Calculated properties

r2SCAN+SOC predicts that Cd₃Au₃Ag₂ [#12] (remark: doubtful: it includes the strain energy of another functional's geometry) has a ΔH_mix relative to Au₃Ag (Cmmm) and Cd₃Ag (Cmmm) of -127.0 meV/atom.